First-principles data

tetragonal Mg$_{3}$CrAu$_{12}$ (P4/mmm) / r²SCAN / states at the Fermi level per eV per atom of its element (Cr 3d) 0.37 / states at the Fermi level per eV per atom of its element (Au 5d) 0.093
trigonal Zr$_{6}$O (P$\bar{3}$1c) / r²SCAN / plasma frequency 1.84 eV / rms Fermi velocity 2.55 ×10⁵ m/s / resistivity times mean free path 39.8 ×10⁻¹⁶ Ω m² / lowest plasma frequency 1.60 eV / highest plasma frequency 2.25 eV / resistivity times mean free path along best axis 26.7 ×10⁻¹⁶ Ω m²
orthorhombic Ce(CN$_{2}$)F (Cmcm) / r²SCAN / electrons per atom (filled shells, Ce 5d) 1.1 / band centre from the valence band top (filled shells, Ce 5d) -5.78 eV / electrons per atom (filled shells, Ce 4f) 1.2 / band centre from the valence band top (filled shells, Ce 4f) -0.27 eV / electrons per atom (filled shells, C 2p) 1.9 / band centre from the valence band top (filled shells, C 2p) -6.76 eV
rhombohedral LaAuS (R$\bar{3}$m) / r2SCAN+rVV10 / states at the Fermi level per eV per atom of its element (La 5d) 0.40 / states at the Fermi level per eV per atom of its element (La 4f) 0.062 / states at the Fermi level per eV per atom of its element (Au 5d) 0.039 / states at the Fermi level per eV per atom of its element (S 3p) 0.051